Simulation summary

Calculations on Pd substituting for C (Pd_C) in Si2CN4 in Aea2, No. 41 with DD-RSH-CAM (remark: this charge state isn't settled) yield a r_min(Pd–N), charge state q = +2 of 1.91 Å, an off-centre displacement of the Pd atom at charge +2 of 1.44 Å, a r_min(Pd–N), charge state q = +1 of 1.89 Å, an off-centre displacement of the Pd atom at charge +1 of 1.40 Å, a r_min(Pd–N), charge state q = 0 of 1.90 Å and an off-centre displacement of the Pd atom at charge 0 of 1.29 Å.